DFT results

Formula & Space group & Theory & Remark & Mixing energy relative to MgZn2O3 and CdZn2O3 in the P31m structure [meV/atom] \\
\hline
MgCdZn4O6 & #143 & DFT (PBE) & doubtful: it includes the strain energy of another functional's geometry & -5.826 \\